{"formula": "gaseous ScEt3⁻", "case": "doublet, rearranged, anion of: triethylscandium", "xc": "ωB97X-D3(BJ)", "shortest scandium–carbon distance [Å]": 2.241}